DFT results

Ca2IrCuN in P4/mmm, Sn substituting for Ir, 1 in 6
functional: r2SCAN+SOC
density of states within about 0.4 eV of the Fermi energy: 0.338 states/eV per atom

AlW4Nb5 in P4/mmm, tetragonal
functional: DFT-PBEsol
lowest optical phonon frequency at Γ (imaginary shown as negative): 53.46 cm^-1

RbHgTlCl6 in P312, neutral Li interstitial, 27-atom cell
functional: DFT-r2SCAN
maximum displacement of a host atom from its unrelaxed position: 0.357 Å

MnCa5P4 in Cm, monoclinic, neutral antisite manganese on the calcium sublattice (Mn_{Ca}) (site 3 of 5), 30-atom cell, from the pure elements
functional: DFT-r2SCAN
remark: not the ground state
energy of formation: 2.40 eV